Simulation summary

According to PBEsol on r2SCAN geometries, an extra Ir atom in amorphous CaMgSi2O6 (mean over cells' lowest sites) (remark: not checked against measurements; a learned potential made the glass) has a transition level above valence band (+3/+1) of 1.59 eV, a transition level above valence band (+1/0) of 2.29 eV and a transition level above valence band (0/-1) of 2.34 eV. According to r2SCAN with HSE06 band edges, interstitial O in YAl3N4 (space group Cm) (an ordered alloy) (remark: a lower state may be missing; not converged with the cell's size; the host's gap may be too narrow) has a transition level above valence band (+2/0) of 0.67 eV and a transition level below conduction band (+2/0) of 3.04 eV. At the G0W0 from r2SCAN + r2SCAN relaxation energies level, As replacing O in o-hafnia (space group Pca2_1) (at the 4a Wyckoff position with 3 Hf + 1 O neighbours, average distance 2.21 Å) (remark: an unsure finite-size correction; the host's gap may be too narrow; not converged with the cell's size; not checked against measurements) shows a transition level above valence band (+7/+5) of 1.67 eV. According to HISS, a Mg monovacancy in B1 magnesia (net spin moment: 1 μB for charge -1, 0 μB for charge -2) (remark: this method missed its lab check) has a transition level above valence band (-1/-2) of 1.58 eV and a transition level below conduction band (-1/-2) of 6.23 eV.